{"formula": "tetragonal BN4Zr5", "sg": "I4/m", "xc": "OFR2", "DOS near E_F (about ±0.4 eV) [states/eV per atom]": 0.283}
{"formula": "(100)-oriented orthorhombic AlCu2Se2Te surface", "sg": "Cmc21", "case": "5.9 Å thick film", "xc": "PBEsol", "surface energy [J m⁻²]": 0.36}